crystal & symmetry & case & method & remark & result \\
\hline
trigonal intermetallic Au3CuSn4 & P-3m1 & - & MACE-MPA-0 (machine-learned potential) & - & softest optical mode frequency at q = 0 (negative if unstable) 36.05 cm⁻¹ \\
trigonal In3NPAs(11-20) slab & P3m1 & film 6.0 angstroms in thickness & MACE-MPA-0 (machine-learned potential) & - & surface energy γ 0.45 J/m² \\
orthorhombic indium aluminum arsenide (In3Al2As5) & Imm2 & (100) facet, film 8.4 angstroms in thickness & DFT-LDA & doubtful: it includes the strain energy of another functional's geometry & surface energy γ 0.72 J/m² \\
tetragonal intermetallic Ta4RuNi & I422 & - & GGA-PBE & - & density of electronic states g(E) within roughly 0.2 eV on either side of the Fermi level 0.794 states/eV per atom \\